Calculated properties

HSE03 gives Nb2Hf2TiTaSi4 in P2/m an average volume per atom of 16.3 Å3/atom.
SevenNet-l3i5 (machine-learned potential) gives Cu3CaB2 in P6/mmm a lowest optical-branch frequency at the BZ center (negative for an imaginary mode) of 139.9 cm-1.
GGA-PBEsol predicts that MoWO6 in R3m (at p = 8 GPa) (remark: without LO-TO splitting) has a highest-frequency Γ mode without LO–TO splitting of 1094 cm-1.
PET-OMat-S (machine-learned potential) gives ScYB4 in P6/mmm a G_Hill of 171.8 GPa, a Hill Young's modulus EH of 378.0 GPa, an elastic stiffness coefficient c11 of 394.3 GPa, an elastic stiffness coefficient c12 of 16.58 GPa, an elastic stiffness coefficient c13 of 63.60 GPa and an elastic stiffness coefficient c33 of 342.2 GPa.
PBEsol+U+SOC predicts that ZnSr2BaSi2O8 in P-3m1 has an effective mass of electrons of 0.39 m0.
HSE06 predicts that VCa5O6 in C2/m (+1% uniaxial deformation along [010]) (remark: not the ground state) has a maximum site-projected spin moment of 2.464 μB, a strain energy per atom of 0.803 meV atom⁻¹ and an applied uniaxial stress (σ > 0 for tension) of 1.964 GPa.
r²SCAN gives 9R-RuBaO3 in R-3m ([1-100]–[11-20] shear strain: +1.8%) a lowest optical-branch frequency at the BZ center (negative for an imaginary mode) of 69.97 cm-1.
r²SCAN predicts that HfLi2RbCsSe4 in P2 has an average volume per atom of 31.2 Å3/atom.